First-principles data

According to DFT (r2SCAN), NiCo3B2 in Fmm2 has a formation energy of -0.20 eV/atom.
According to hybrid DFT (HSE06), BaAg2SiO3Se in Cmm2 has a formation energy of -1.60 eV/atom.
According to PET-OMat-S (machine-learned potential), AlHgNb4C2 in P-6m2 has a formation energy of -0.43 eV/atom.
According to rMS-RPBEl, RhCo4Ti3 in R-3m has a formation energy of -0.38 eV/atom.
According to r2SCAN+rVV10, TiTa5NiPt in Pmm2 (remark: doubtful: it includes the strain energy of another functional's geometry) has a formation energy of -0.31 eV/atom.
According to MACE-MPA-0 (machine-learned potential), Fe3Ni in Cmmm has a formation energy of 0.00 eV/atom.
At the DFT (PBEsol) level, SnGaFe6 in P-6m2 shows a formation energy of -0.05 eV/atom.
At the PET-OMat-S (machine-learned potential) level, ordered MnSi0.5Ge0.5 in P2_1 shows a formation energy of -0.28 eV/atom.